Q: What does HSE06 hybrid DFT give for a near-interfacial O_i defect in a heterostructure of a-Al$_2$O$_3$ on bixbyite In$_2$O$_3$(001) (7.5 Å into the bixbyite In2O3 from interface 1, bonded to 1 In + 2 O at charge +2, bonded to 4 In at charge -2, Fermi level at the VBM of bixbyite In2O3, against O2 molecules) (remark: one site in one model; the defect moves or rebonds away from this site; its depth differs with its charge; not checked against measurements)?
A: The formation energy of the defect with charge q = -1 is 4.62 eV and the formation energy of the defect with charge q = -2 is 6.59 eV.

Q: What does ωB97M-V/C-PCM//B3LYP-D4 give for the aqueous cleavage of the Si-Si bond of Si(SiH3)F2-SiH3 (a cluster model of silicon) by HF2⁻ (1 further explicit water, etchant at 1 mol/L, associative path) (remark: this method missed its lab check; no saddle was found, so a constrained structure stands in for it; in ωB97M-V/SMD it lies below a neighboring minimum, so is no barrier from that side; with so few waters the separated reactants lie too high, so the etchant seems too reactive)?
A: The activation free energy ΔG‡ from the isolated reactants to TS1 at 25 °C (H transfer with formation of the Si-F bond) is 30.5 kJ/mol.